{"compound": "rhombohedral Ac2SH4", "space_group": "No. 166", "method": "r²SCAN", "mean atomic volume [Å3/atom]": 16.6}
{"compound": "Na6Si2O7", "space_group": "P2/c", "method": "PBEsol", "mean atomic volume [Å3/atom]": 13.3}
{"compound": "tetragonal Cu3Bi", "space_group": "No. 139", "method": "PBEsol", "mean atomic volume [Å3/atom]": 15.4}
{"compound": "tetragonal YSc2Au3", "space_group": "No. 123", "method": "LAK", "mean atomic volume [Å3/atom]": 21.4}